Computed values

Within LAK with a full core hole on r2SCAN geometries, an O atom (neighbours Ga at 1.87 Å (which has 4 O), Zn at 1.93 Å (4 O), In at 2.08 Å (5 O); 2.76 Å from the defect) at an O vacancy (charge +2; the missing O was bonded to 2 In and 1 Zn; nearest metals Zn at 2.0 Å, In at 2.1 Å, In at 2.3 Å, Zn at 2.7 Å and Zn at 3.1 Å) in a-InGaZnO4 (remark: such values missed their lab check; a learned potential made the glass) is found to have a shift of the onset of the O K-edge absorption (relative to the same atom without the defect) of -0.18 eV and a shift of the centroid of the O K-edge absorption (relative to the same atom without the defect) of -0.13 eV. Within r2SCAN with a full core hole, an O atom (neighbours Ga at 1.82 Å (which has 4 O), Zn at 1.87 Å (4 O), Ga at 1.88 Å (3 O); 3.06 Å from the defect) at an O vacancy (charge 0; the missing O was bonded to 3 Ga; nearest metals Ga at 1.4 Å, Ga at 1.7 Å, Ga at 1.9 Å, Zn at 3.5 Å and Zn at 3.5 Å) in amorphous indium gallium zinc oxide with an atomic ratio of In:Ga:Zn = 1:3:2 (remark: such values missed their lab check; a learned potential made the glass) is found to have a shift of the onset of the O K-edge absorption (relative to the same atom without the defect) of -0.54 eV and a shift of the centroid of the O K-edge absorption (relative to the same atom without the defect) of 0.10 eV.